DFT results

Si2Te5 (C2/m)
functional: DFT (PBEsol)
remark: doubtful: it relaxed to a cell whose proportions differ from the given one's by over 8%
electronic density of states near the Fermi level (within about 0.2 eV): 0.247 states/eV per atom

thiourea (CH4N2S) phase VI, at p = 6 GPa
functional: HSE06+D3
V/N: 8.4 Å³/atom

Co4Fe2MnNi2 (P3m1, no. 156)
functional: DFT (PBEsol)
remark: doubtful
net magnetic moment μ: 1.11 Bohr magnetons per atom

HfO4Ta (C2/m, no. 12)
functional: DFT (PBEsol)
electronic density of states near the Fermi level (within about 0.4 eV): 0.249 states/eV per atom

V4W (R-3m)
functional: DFT (PBEsol)
V/N: 13.5 Å³/atom

Co7Ga3 (C2/m)
functional: DFT (r2SCAN)
net magnetic moment μ: 1.00 Bohr magnetons per atom

CH4N2Se (Pnma, no. 62), in the unit cell of CH4N2S
functional: HSE06+BSE
lowest direct exciton binding energy: 1.087 eV
lowest bright exciton energy: 3.258 eV
n_BSE(589 nm): 2.094

Cd5MgTe7Zn (R3m, no. 160)
functional: DFT (r2SCAN)
lattice parameter a: 4.581 Å
c lattice constant: 78.72 Å
D_calc: 5.380 g/cc
average nearest-neighbor distance: 2.788 Å
shortest Te–neighbor distance in the first coordination shell: 2.653 Å
distance from Te to its farthest first-shell neighbor: 2.839 Å